Computed values

Within MACE-MPA-0 (machine-learned potential), Zr3HfSi4Se4 in I4mm (remark: doubtful: it relaxed to a cell whose proportions differ from the given one's by over 8%) is found to have a formation energy of -1.07 eV/atom. Within LAK, Hf2Ge3O10 in C2/m (remark: doubtful: it includes the strain energy of another functional's geometry) is found to have a formation energy of -2.30 eV/atom.